{"compound": "TaBrCl4", "space_group": "P-1", "method": "r²SCAN+rVV10 shifted to the HSE06 gap", "long-wavelength refractive index": 2.06, "high-frequency dielectric constant": 4.23, "refractive index at 589 nm": 2.15, "optical anisotropy Δn in the long-wavelength limit": 0.090, "double refraction for 589 nm light": 0.120, "reciprocal dispersive power": 15}
{"compound": "Ca2YW2O8(AsO4)", "space_group": "I4_1/a", "method": "r²SCAN shifted to the HSE06 gap", "long-wavelength refractive index": 1.96, "high-frequency dielectric constant": 3.84, "refractive index at 589 nm": 2.00, "optical anisotropy Δn in the long-wavelength limit": 0.056, "double refraction for 589 nm light": 0.061, "reciprocal dispersive power": 40, "experiment": "refractive index 1.92 (paraniite-(Y), single crystal, at 589 nm, along c)"}